DFT results

RbPbIF2 [Cmcm]
functional: r2SCAN
I-site V$_{zz}$: -1.46 ×10²¹ V/m²
asymmetry parameter η of the I EFG tensor: 0.93
I NQCC (absolute value): 24.3 MHz
highest zero-field quadrupole resonance frequency of the I nuclei: 6.50 MHz
F-site V$_{zz}$: 5.11 ×10²¹ V/m²
asymmetry parameter η of the F EFG tensor: 0.59

Sc$_{6}$Ru$_{5}$Al$_{7}$ [P6$_{3}$/mcm]
functional: r2SCAN
Sc-site V$_{zz}$: 1.67 ×10²¹ V/m²
asymmetry parameter η of the Sc EFG tensor: 0.15
Sc NQCC (absolute value): 8.87 MHz
highest zero-field quadrupole resonance frequency of the Sc nuclei: 1.90 MHz

Mg$_{2}$HfNb$_{3}$N$_{6}$ [C2/m]
functional: r2SCAN
Mg-site V$_{zz}$: -0.33 ×10²¹ V/m²
asymmetry parameter η of the Mg EFG tensor: 0.08
Mg NQCC (absolute value): 1.57 MHz
highest zero-field quadrupole resonance frequency of the Mg nuclei: 0.471 MHz
Hf-site V$_{zz}$: 6.37 ×10²¹ V/m²
asymmetry parameter η of the Hf EFG tensor: 0.50

Sn2GeAsP2 [Fmm2]
functional: r2SCAN
Sn-site V$_{zz}$: -2.91 ×10²¹ V/m²
asymmetry parameter η of the Sn EFG tensor: 0.55
Ge-site V$_{zz}$: -3.73 ×10²¹ V/m²
asymmetry parameter η of the Ge EFG tensor: 0.41
Ge NQCC (absolute value): 17.7 MHz
highest zero-field quadrupole resonance frequency of the Ge nuclei: 2.91 MHz

VNiRh$_{6}$ [I4/mmm]
functional: r2SCAN
V-site V$_{zz}$: -0.62 ×10²¹ V/m²
asymmetry parameter η of the V EFG tensor: 0.00
V NQCC (absolute value): 0.784 MHz
highest zero-field quadrupole resonance frequency of the V nuclei: 0.168 MHz
Ni-site V$_{zz}$: -0.27 ×10²¹ V/m²
asymmetry parameter η of the Ni EFG tensor: 0.00

barium monoferrite (BaFe$_{2}$S$_{4}$)
functional: r2SCAN
S-site V$_{zz}$: -4.75 ×10²¹ V/m²
asymmetry parameter η of the S EFG tensor: 0.14
S NQCC (absolute value): 7.97 MHz
highest zero-field quadrupole resonance frequency of the S nuclei: 4.00 MHz

CaAu$_{2}$F$_{8}$ [I422]
functional: r2SCAN
Ca-site V$_{zz}$: 1.24 ×10²¹ V/m²
asymmetry parameter η of the Ca EFG tensor: 0.00
Ca NQCC (absolute value): 1.22 MHz
highest zero-field quadrupole resonance frequency of the Ca nuclei: 0.262 MHz
F-site V$_{zz}$: 21.8 ×10²¹ V/m²
asymmetry parameter η of the F EFG tensor: 0.07

MnFeCrO$_{4}$ [P4$_{1}$22]
functional: r²SCAN+U
Mn-site V$_{zz}$: 0.118 ×10²¹ V/m²
asymmetry parameter η of the Mn EFG tensor: 0.75
Mn NQCC (absolute value): 0.944 MHz
highest zero-field quadrupole resonance frequency of the Mn nuclei: 0.260 MHz
Fe-site V$_{zz}$: -2.62 ×10²¹ V/m²
asymmetry parameter η of the Fe EFG tensor: 0.14